{"compound": "hafnium germanate", "space_group": "Cmmm, no. 65", "system": "neutral Hf vacancy defect (Vac_{Hf}), 24-atom supercell, referenced to the pure elements", "method": "DFT (r2SCAN)", "remark": "doubtful: it includes the strain energy of another functional's geometry", "defect formation energy [eV]": 16.89}
{"compound": "Ge4STe3", "space_group": "Cm", "system": "neutral F interstitial, 32-atom cell, from the pure elements", "method": "rev-vdW-DF2", "remark": "doubtful: it includes the strain energy of another functional's geometry", "defect formation energy [eV]": -2.04}
{"compound": "intermetallic Ir5Co3Al8", "space_group": "Amm2, no. 38", "system": "Pd incorporated on the Ir sublattice (Pd_{Ir}) (site 2 of 5), doped with 20% palladium", "method": "DFT (r2SCAN)", "density of states within about 0.4 eV of the Fermi level [states/eV per atom]": 0.342}
{"compound": "HfZrO3Te", "system": "ultrathin sheet", "method": "HSE06@PBE", "remark": "doubtful", "ionization energy [eV]": 5.12}